Computed values

## rhombohedral InAlO<sub>3</sub> (R3m), -1% biaxial strain in the (0001) plane
HSE06@PBE results
calculated VBM–CBM gap: 4.04 eV